First-principles data

According to N12, the (101) surface of VWPd4 in P4/mmm (10.6 Å film) (remark: doubtful: it includes the strain energy of another functional's geometry) has a surface formation energy of 2.26 J m⁻².
According to PET-MAD-S 1.6 (machine-learned potential), Ca2Ag7AuP4 (calcium silver gold phosphide) in No. 6 has an elastic Debye temperature θD of 241.4 K.
At the MACE-MPA-0 (machine-learned potential) level, a neutral Si vacancy (V_Si) in Ni5Ga2Si (nickel gallium silicide) in No. 139 (32 atoms per supercell, pure elements as reference) shows a formation enthalpy of 2.91 eV.
At the optPBE-vdW level, the Hf-Pd-Ag compound Hf2PdAg3 in No. 99 shows a density of states within about 0.4 eV of the Fermi energy of 0.449 states/eV per atom.
At the DFT (PBEsol) level, the Mn-Co-Al compound MnCo3Al2 in No. 123 shows a formation enthalpy of -0.40 eV per atom.
According to MS0, a sheet of TeAsCl in P3m1 (1 layer) has a CBM effective mass of 0.17 mₑ.
At the r2SCAN meta-GGA level, the (10-11) facet of Ca-Mg-Y compound Ca3Mg4Y2 in No. 164 (12.9 Å slab) shows a surface formation energy of 0.81 J m⁻².
At the DFT (PBEsol) level, a neutral Rh vacancy (V_Rh) (site 3 of 3) in Rh-Pt compound Rh5Pt2 in No. 139 (35-atom host supercell) shows a density of states within about 0.4 eV of the Fermi energy of 1.425 states/eV per atom.
According to SG4, a Te atom occupying a Se lattice site (Te_Se) (next to 3 Cd and 1 Mg) in MgCd6ZnSe8 (magnesium cadmium zinc selenide) in No. 111 (1/16 substitution) has a substitution energy of 0.59 eV.
According to vdW-DF-cx, a Zn atom occupying a Mg lattice site (Zn_Mg) in Sr2Mg2SiGe in No. 99 (1/8 substitution) has a density of states within about 0.4 eV of the Fermi energy of 0.161 states/eV per atom.
At the HISS level, the (010) facet of Sc-Rh-Ga compound ScRh6Ga5 in No. 65 (12.8 Å slab) shows a work function Φ of 4.90 eV.
According to r2SCAN meta-GGA, LiScAuAl in F-43m has a formation enthalpy of -0.72 eV per atom.
According to MS-PBEl, the (010) facet of YZr5N6 (yttrium zirconium nitride) in No. 12 (14.6 Å slab) has a work function Φ of 2.39 eV.
According to DFT (PBEsol), a neutral K vacancy (V_K) in K2MgSnTe4 (potassium magnesium tin telluride) in No. 121 (32-atom host supercell) has a largest local spin magnetic moment μ_spin of 0.034 μB.
At the PBEsol+DMFT level, a N atom occupying a C lattice site (N_C) in Y2MnAuC (yttrium manganese gold carbide) in No. 123 (1/6 substitution) shows a largest paramagnetic-state d-shell local moment at long times of 3.132 μB and a maximum short-time (τ = 0) d-shell moment of 3.385 μB.
According to HSE06 hybrid DFT, the (10-10) facet of Cs2BiF6 (cesium bismuth fluoride) in No. 164 (16.8 Å slab) (remark: doubtful: the average over energy may be far from the value at the Fermi level itself, and can even change the other way) has a density of states within about 0.2 eV of the Fermi energy of 0.529 states/eV per atom.
According to r²SCAN+D3(BJ), a Cl atom occupying a S lattice site (Cl_S) (next to 2 Ta and 1 V) in Ta2MoVS8 (tantalum molybdenum vanadium sulfide) in No. 25 (x_Cl = 12.5%) has a density of states within about 0.4 eV of the Fermi energy of 0.370 states/eV per atom, a near-EF spin polarization of -9.00 %, a cell spin magnetic moment of 0.927 μB and a largest local spin magnetic moment μ_spin of 0.876 μB.
According to HSE06 hybrid DFT, a Na atom occupying a Li lattice site (Na_Li) in trigonal KLiSO4 (1/6 substitution) has a calculated maximum gap around the Fermi energy of 7.047 eV and a calculated ε(lowest unoccupied) − ε(highest occupied) of 7.047 eV.
At the AM05 level, the La-Au-Cu compound LaAuCu2 in No. 63 (remark: doubtful: it includes the strain energy of another functional's geometry) shows a formation enthalpy of -0.34 eV per atom.
At the DFT-LDA level, a Sn atom occupying an Ag lattice site (Sn_Ag) in chalcopyrite AgAlS2 (1/8 substitution) (remark: doubtful) shows a cell spin magnetic moment of 0.299 μB and a largest local spin magnetic moment μ_spin of 0.163 μB.
At the HSE06 hybrid DFT level, Ru3Ge (ruthenium germanide) in No. 194 (remark: doubtful: the average over energy may be far from the value at the Fermi level itself, and can even change the other way) shows a density of states within about 0.4 eV of the Fermi energy of 0.961 states/eV per atom.
At the HSE12s level, a sheet of HfSSe in C2/c (1 layer) shows a calculated direct gap Eg,dir of 1.616 eV.
At the PET-OMAD-S (machine-learned potential) level, the Pd-Cu-Au compound PdCu2Au2 in No. 12 shows a formation enthalpy of -0.08 eV per atom.
At the HSE06 hybrid DFT level, CuMoO4-III in No. 2 (remark: not the ground state) shows a calculated maximum gap around the Fermi energy of 2.722 eV, a calculated ε(lowest unoccupied) − ε(highest occupied) of 2.722 eV and a largest local spin magnetic moment μ_spin of 0.769 μB.